Computed values

1. H-terminated Si(100)-(2×1) (one H per dimer atom), band of the N-C stretch of CH2 bonded to C and N (mixed with the C-C stretch of CH3 bonded to C; the lower in wavenumber of 2 such; one mode per cell) at the reacting site after the step Si-H* + Hf(NEtMe)4 → Si-Hf(NEtMe)3* + HNEtMe, lateral cell size 1.2 nm²: rev-vdW-DF2 (remark: the product may have lower forms) harmonic wavenumber 853 cm-1
2. OH-terminated α-Al2O3(0001) with 15.3 bridging OH nm⁻², gain peak (mostly the C-C stretch of CH2 bonded to C and Ru) in the infrared difference spectrum (after less before, reacting groups only, field normal to the surface, 20 cm-1 line width) of the step Ru(dmbd)(CO)3 → Ru(dmbd)(CO)2* + CO (dmbd = 2,3-dimethylbutadiene), lateral cell size 1.4 nm²: r²SCAN+rVV10 (remark: such values missed their lab check in r2SCAN+rVV10; the product may have lower forms) harmonic wavenumber 1279 cm-1
3. beta-Ga2O3 (space group C2/m), N on O's site next to Ti on Ga's site, charge 0, at a 3-fold site of O and a 6-fold site of Ga, Cs symmetry, local vibrational mode: the only one, mainly a stretch of Ti-N: RPBE at r²SCAN's lattice (remark: its lab check passed, but had no case like this) harmonic wavenumber 905 cm-1
4. amorphous InGaZnO4 with a surface OH density of 6.9 nm⁻², band of the O-H stretch of weakly hydrogen-bonded OH bonded to two Zn (one mode per cell) at the reacting site after the step O-AlCl2* + H2O → O-AlCl(OH)* + HCl (earlier: AlCl3 monomer binds at O-H and loses Cl as HCl), lateral cell size 1.2 nm²: rev-vdW-DF2 (remark: such values missed their lab check in r2SCAN+rVV10; one small patch, and a learned potential made the glass; the product may have lower forms) harmonic wavenumber 3568 cm-1